GGA-PBEsol run on IrNbMoTi in F-43m finished: calculated band gap = 0.00 eV
AM05 run on ordered ZnSn0.75Ge0.25N2 in P1 finished: calculated smallest direct gap = 0.628 eV
HSE run on Lu2SrO4 in Fd-3m finished: calculated smallest direct gap = 5.207 eV
GFN1-xTB (tight binding) run on ordered GaAs0.8Sb0.2 in I-4m2 finished: bulk modulus = 56 GPa
GGA-PBEsol run on ordered W0.375Mo0.625 in Im-3m (remark: without LO-TO splitting) finished: highest zone-center phonon frequency = 271 cm⁻¹
LDA run on Sn2Ge2STeSe2 in Pm (remark: doubtful: it includes the strain energy of another functional's geometry) finished: energy of mixing from Sn2Ge2SSe3 and Sn2Ge2STe3 in the Pm structure = 0.271 meV/atom
HSE run on PtSrBaSi in R3m (remark: without LO-TO splitting) finished: highest zone-center phonon frequency = 267 cm⁻¹
MACE-MPA-0 (machine-learned potential) run on MgNaRbO2 in C2/c finished: bulk modulus = 50 GPa
GGA-PBEsol run on GaPdPtMg in Pmmm (remark: without LO-TO splitting) finished: highest zone-center phonon frequency = 301 cm⁻¹
HSE run on TiHfSi in I4/mmm finished: volume = 17.1 Å³ per atom
HSE run on ZnNiY2 in Amm2 finished: formation energy = -0.35 eV per atom
HSE run on MgPbSSe in P-6m2 finished: calculated band gap = 1.16 eV